gas-phase dissociation AlMe2(SiCl3) → AlMe2 + SiCl3 / B2GP-PLYP-D3(BJ)//ωB97X-D3(BJ) (remark: not checked against measurements) / dissociation energy at 0 K: 3.17 eV
gas-phase dissociation RhCp(CO)(py) → Rh(CO)(py) + Cp, py: pyridine / PBE0-D3(BJ)//ωB97X-D3(BJ) (remark: not checked against measurements; an electronic state is unsure) / dissociation energy at 0 K: 2.95 eV
gas-phase dissociation BMe2(OAc) → BMe(OAc) + CH3 / CCSD(T)//ωB97X-D3(BJ) (remark: not checked against measurements) / dissociation energy at 0 K: 3.50 eV
gas-phase dissociation Ru(allyl)2(cod) → Ru(allyl)2 + cod, cod: 1,5-cyclooctadiene / r2SCAN-D4//ωB97X-D3(BJ) (remark: not checked against measurements; a ground state's spin is unsure) / dissociation energy at 0 K: 2.41 eV
dissociation of NFBr into NF and Br in the gas phase / PBE0-D3(BJ)//ωB97X-D3(BJ) (remark: not checked against measurements) / dissociation energy at 0 K: 1.54 eV
gas-phase dissociation PhCN → C7H4N (SMILES N#Cc1[c]cccc1) + H, parent molecule: benzonitrile / PBE0-D3(BJ)//ωB97X-D3(BJ) (remark: not checked against measurements) / dissociation energy at 0 K: 4.71 eV
gas-phase dissociation RhCp(SMe2) → Rh(SMe2) + Cp / r2SCAN-D4//ωB97X-D3(BJ) (remark: not checked against measurements; a ground state's spin is unsure) / dissociation energy at 0 K: 3.25 eV
gas-phase dissociation BMeF2 → BF2 + CH3 / ωB97M-V//ωB97X-D3(BJ) (remark: not checked against measurements) / dissociation energy at 0 K: 4.77 eV